First-principles data

We ran HSE06 hybrid DFT on a defect pair of a N vacancy and Be replacing Al (V_N–Be_Al) in 2H-aluminium nitride (charge +1, spin 1/2, about Cs symmetry, nucleus: N with 4 Al at 1.84 to 1.91 Å, 1.84 Å from the atom with the most spin, mean of 2 alike) and found that its ¹⁴N Fermi contact hyperfine constant is 6.32 MHz, its axial part b of the ¹⁴N hyperfine interaction (A∥ = a_iso + 2b) is 1.57 MHz, its ¹⁴N quadrupole coupling constant e²qQ/h is 0.34 MHz, its quadrupolar asymmetry parameter η_Q is 0.49, its net spin within the atom's Voronoi cell is 0.031 electrons and its s-orbital spin population in the atom's PAW sphere is 0.002 electrons.

We ran HSE06 hybrid DFT on a defect pair of C replacing N and C replacing B (C_N–C_B) in h-boron nitride in #194 (at the measured lattice, charge +1, spin 1/2, about C2v symmetry, nucleus: N with 3 B at 1.43 to 1.46 Å, 2.57 Å from the atom with the most spin, mean of 2 alike) and found that its ¹⁴N Fermi contact hyperfine constant is 0.86 MHz, its axial part b of the ¹⁴N hyperfine interaction (A∥ = a_iso + 2b) is 1.45 MHz, its ¹⁴N quadrupole coupling constant e²qQ/h is -0.20 MHz, its quadrupolar asymmetry parameter η_Q is 0.71, its net spin within the atom's Voronoi cell is 0.027 electrons and its s-orbital spin population in the atom's PAW sphere is 0.001 electrons.

When a defect pair of O replacing N and Fe replacing Ga (O_N–Fe_Ga) in hexagonal gallium mononitride (charge +1, spin 5/2, about Cs symmetry, nucleus: N with 1 Fe at 1.94 Å and 3 Ga at 1.95 to 1.96 Å, 1.94 Å from the atom with the most spin) is calculated with r²SCAN on HSE06 geometries (remark: in a test radical the isotropic part was over 25% off the all-electron value), the ¹⁴N Fermi contact hyperfine constant is 6.30 MHz and the axial part b of the ¹⁴N hyperfine interaction (A∥ = a_iso + 2b) is 0.99 MHz.